First-principles data

monoclinic (P21/c) ZrO2 with Sc on 6.25% of the cation sites and Cl on 3.12% of the anion sites, stress-free, one quasi-random Zr30Sc2O62Cl2 cell; r2SCAN+rVV10; effective coordination number of chlorine 3.4; average bond length of Cl 2.545 Å
gaseous VCl3(NEt2), name: trichloro(diethylamido)vanadium; binary-encounter-Bethe (BEB) theory on Hartree-Fock orbitals with an ωB97M-V threshold (remark: not checked against measurements; its ionization threshold is unsure); total electron-impact ionization cross section Q_ion(70 eV) 23.4 Å²; total electron-impact ionization cross section Q_ion(100 eV) 23.0 Å²; total electron-impact ionization cross section Q_ion(200 eV) 18.5 Å²; total electron-impact ionization cross section Q_ion(500 eV) 10.9 Å²; total electron-impact ionization cross section Q_ion(1000 eV) 6.64 Å²
layered hexagonal (held flat) GaN with Mg on 8.33% of the cation sites and Hf on 8.33% of the cation sites, clamped to the wurtzite phase's (0001) plane at +2% biaxial strain, one quasi-random Ga40Mg4Hf4N48 cell; r2SCAN meta-GGA (remark: not checked against measurements); total energy relative to the wurtzite-structure film 345.7 meV per formula unit
interstitial Ga near the interface of amorphous SiO2 on amorphous InGaZnO4 (model 2), 0.9 Å into the amorphous InGaZnO4 from interface 2, bonded to 5 O at charge +3, bonded to 3 O + 1 Si at charge +1; HISS (remark: one site in one model; one charge is only metastable; not converged with the cell's size; an unsure charge correction; its depth differs with its charge; the same calculation in HSE06 missed its lab check); ε(+3/+2) − E_VBM, a-InGaZnO4 5.33 eV
transition state of F penetration into the Si-terminated tetragonal MoSi2(112) surface, most weakly held atom of an adsorbed F layer, 4.8 atoms per nm² (4 per cell), remainder left on the surface, between the shallow (≤ 2.15 Å) and deeper (2.15–4.3 Å) minima, both lowest-energy sites; rev-vdW-DF2; ν_⊥(F) (lower of two modes perpendicular to the path, fixed host) 333 cm-1; higher frequency of the two F modes orthogonal to the reaction coordinate in a rigid host 585 cm-1
amorphous InGaO_x (In/Ga = 1/2), In atom (bonded to 6 O; to 5 O without the defect; 2.85 Å from the defect) at an O vacancy (charge +2; the missing O was bonded to 3 In and 1 Ga; nearest metals In at 2.3 Å, In at 2.3 Å, Ga at 2.5 Å, In at 2.9 Å and Ga at 3.6 Å); r2SCAN meta-GGA (remark: such values missed their lab check, which had only other elements; a learned potential made the glass; includes a lasting rearrangement of the glass); ¹¹⁵In NQCC (C_Q) 226 MHz; η_Q 0.41
4H-silicon carbide, Be_Si–N_C center, 4H polytype, charge 0, spin 1/2, on the hexagonal site of C and the hexagonal site of Si, about Cs symmetry, nucleus: Si with 4 C at 1.86 to 1.89 Å, 1.86 Å from the atom with the most spin; HSE06 hybrid DFT (remark: the isotropic part lacks core polarization); ²⁹Si A-tensor principal component of least magnitude 23.5 MHz; middle principal silicon-29 HFC value by magnitude 24.1 MHz; largest-magnitude principal component of A(²⁹Si) 24.9 MHz
(010) face of orthorhombic NiSi (Pnma, b shortest), initially bare, with sulfur adsorbed at an areal density of 0.9 atoms nm⁻², cell area 1.13 nm²; r2SCAN+rVV10 (remark: a rebuilt layer, which a real surface needn't reach; the starting surface has a lower form); mean QTAIM charge of added S bound to 1 Ni and 2 Si -1.16 e; avg. S–Ni bond length, added S coordinated by 1 Ni and 2 Si atoms 2.352 Å; mean d(S–Si) for added S coordinated to 1 Ni and 2 Si 2.228 Å
OH-covered bixbyite In2O3(111), bridging OH site density 3.4 per nm², reaction O-H* + Zr(NMe2)4 → O-Zr(NMe2)3* + HNMe2 (first ligand exchange), surface supercell of 1.78 nm²; rev-vdW-DF2//r2SCAN+rVV10 (remark: r2SCAN+rVV10 missed its lab check on barriers; a barrierless path may exist); transition-state energy relative to the adsorbed state 0.05 eV; saddle-point energy relative to the separated reactants -1.75 eV; reverse reaction barrier relative to the adsorbed product state 0.47 eV; energetic span of the reaction path, desorption included (largest rise from any state to a later one) 0.70 eV
NH2/NH-terminated β-Si3N4(0001) (6.0 NH2/nm², 6.0 NH/nm²), etch step (*N)2(*NH)SiF + HF(g) + H2O(g) → (*N)2SiF2···*NH2 + H2O(g) (HF adding across the Si-N back bond (to *NH), with H2O as the proton's relay; biaxially strained by -2%), in-plane cell area of 1.44 nm²; HSE06-D3(BJ)//r2SCAN+rVV10 (remark: r2SCAN+rVV10 missed its lab check on barriers; other bonds change too); intrinsic activation barrier (referenced to the adsorbed reactants) 1.42 eV; relative TS energy (separated reactants = 0) 0.13 eV; reverse barrier from an intermediate 0.79 eV; overall reaction barrier, taken as the greatest climb from any state to a later one on the energy profile including desorption 1.60 eV
theta-aluminum oxide, Ga_Al–Si_Al center, charge 0, spin 1/2, on the Al site with 4 O at a mean 1.77 Å and the Al site with 4 O at a mean 1.77 Å, about C1 symmetry, nucleus: Si with 4 O at 1.66 to 1.72 Å, part of the defect and with the most spin; HSE06 hybrid DFT (remark: this charge is never the stable one); Voronoi atomic spin population ρ 0.257 electrons; net s-electron spin within the atom's projector augmented-wave sphere 0.037 electrons; p-projected spin magnetization within the atom's PAW sphere 0.056 electrons; d-projected spin magnetization within the atom's PAW sphere 0.028 electrons
cobalt disilicide (Fm-3m, cubic), cleavage through a sheet of Fe on Co sites in the (111) plane, fluorite-type structure, 2.05 Fe per nm² (1 per 4 primitive surface cells), charge-neutral cell, cleaved between atomic planes 1.53 Å apart, Si-terminated on both sides; r2SCAN meta-GGA; maximum local magnetic moment at large rigid separation 1.49 μB
one Cd atom on free-standing monolayer 1H-WSe2 with two neighbouring empty Se columns; rev-vdW-DF2 on r2SCAN+rVV10 geometries (remark: the same calculation in r2SCAN+rVV10 missed its lab check); adsorption energy at the most stable site, relative to the isolated atom (positive = bound) 0.34 eV; ΔE_TS for atom permeation, referenced to the gas-phase atom 0.47 eV; energy relative to an adatom on the pristine sheet at its deepest site -0.18 eV; energy difference between the penetration transition state and an adatom on the pristine sheet, positive if the transition state is higher 0.63 eV
an As dangling bond (backed by two Ga and one As) near the interface of Al2O3 on As-terminated GaAs(001), 1.2 Å into the GaAs from interface 1, the upper As-terminated (001) face of GaAs against Al2O3, total charge 0, reaction: among the atoms of As• + HCl, a step that breaks Cl-H and forms As-H; HSE06 hybrid DFT (remark: one path at one site in one model; a more direct path may be much lower; not checked against measurements); E_a (forward) 0.06 eV; backward barrier 1.81 eV
amorphous oxide with a metal composition of In:Ga:Zn = 4:1:1, In atom (bonded to 5 O; to 6 O without the defect; 3.47 Å from the defect) at interstitial H (charge -1; as H on metal; nearest metals Zn at 1.7 Å, In at 1.9 Å, In at 3.1 Å, Zn at 3.2 Å and In at 3.2 Å); r2SCAN meta-GGA (remark: such values missed their lab check, which had only other elements; a learned potential made the glass; usually not the lowest form at this charge); ¹¹⁵In NQCC (C_Q) 240 MHz; η_Q 0.80
amorphous GeO2 network, reaction Ge-O + HCl → Ge-Cl + H-O of one molecule with one Ge-O bond, product of attack on a representative 1.74 Å Ge–O bond, attacked Ge initially coordinated by 4 O, leaving O by 2 Ge at 126° to that bond; r2SCAN+rVV10 (remark: a learned potential made the glass; the attacked bond doesn't fully break); Bader effective charge of the Ge being attacked 2.40 e; q_Bader(leaving O) -1.27 e; net atomic charge of the molecule's Cl from Bader analysis -0.55 e; net atomic charge of the transferred H from Bader analysis 0.67 e
aqueous conversion of [Fe(C5H11NO2S)(OH)(H2O)4]²⁺ (octahedral, sextet, ligand bound by 1 carboxyl O, protonated at amine N) to [Fe(C5H10NO2S)(H2O)4]²⁺ (pentagonal bipyramidal, sextet, ligand bound by 1 amine N, 1 carboxyl O and 1 thioether S), balanced by liquid water; ligand, in any protonation state: L-methioninate; LC-ωPBE-D3(BJ)/SMD//B3LYP-D4 with no outer waters (remark: not checked against measurements); standard Gibbs free energy change at 25 °C 14.9 kJ/mol
Ta(110)-supported Zn4 cluster, unreacted with the surface; RPBE (remark: the same calculation in r2SCAN+rVV10 missed its lab check); energy of the heaped or upright form relative to the flat-lying form 0.76 eV
layered hexagonal Al0.75Sc0.25N (held flat) where O fills 6.25% of the anion sites and compensating vacancies fill 2.08% of the cation sites, +2% biaxial strain relative to the wurtzite phase's (0001) plane, one Al35Sc12N45O3 SQS cell; r2SCAN+rVV10; volume per cation 20.43 Å^3; c/a ratio 1.330; mean of the two in-plane normal stresses (positive in tension) -15.1 GPa
(La, Sc) co-substituted perovskite CaTiO3 (4 La on Ca sites and 4 Sc on Ti sites per 8 formula units), stress-free P1 structure, one SQS configuration, axes of the pseudocubic cell with a ≤ b ≤ c; DFT-LDA (remark: the same calculation in PBEsol on the r2SCAN+rVV10 structure missed its lab check); clamped-ion permittivity ε_∞,a 5.46; ion-clamped dielectric constant along b 5.49; electronic (ion-clamped) permittivity along c 5.52
C-type yttria, Zr_Y–H_i center, charge -1, spin 1/2, on the Y site with 6 O at a mean 2.28 Å, about C1 symmetry, nucleus: O with 1 Zr at 2.18 Å and 3 Y at 2.25 to 2.30 Å, 2.18 Å from the atom with the most spin; PBEsol on HSE06 geometries; isotropic hyperfine parameter a for ¹⁷O -7.70 MHz; electron–nuclear dipolar coupling constant T for ¹⁷O (A∥ = A_iso + 2T) -3.30 MHz; ¹⁷O C_Q -1.06 MHz; Voronoi atomic spin population ρ 0.056 electrons
InAl7N8 (Cm, monoclinic), Pd_In center, ordered phase of the alloy; DD-RSH-CAM; free-to-bound emission linewidth at 300 K (hole capture in charge state -1) 0.51 eV
HZO (Pc, monoclinic), Al_Zr–F_O center, polar orthorhombic phase, Hf and Zr in alternate (001) planes, charge -1, spin 1/2, on the O site with 1 Hf and 2 Zr at a mean 2.11 Å, about C1 symmetry, nucleus: Zr with 7 O at 2.06 to 2.29 Å, 3.49 Å from the atom with the most spin; PBEsol on HSE06 geometries (remark: hardly checked against measurements for such a metal; the orbital term is left out, and may be large; the isotropic part lacks core polarization); ⁹¹Zr anisotropic hyperfine coupling constant b (A∥ = a + 2b) -3.18 MHz
rutile (TiO2)_16 cell with B occupying 3 of the Ti sites and 1 of the interstitial sites, lowest-energy arrangement identified, zero stress, space group P1, ideal rutile cell setting with a ≤ b; DFT (PBEsol) (remark: not checked against measurements; the rutile cell can't hold a distortion that may lower it; the cell is polar, so this may be a frozen ferroelectric's response; undoped rutile TiO2 comes out much too soft; includes local shifts around the defects); point-charge polarization with formal ionic charges 39.3 μC/cm²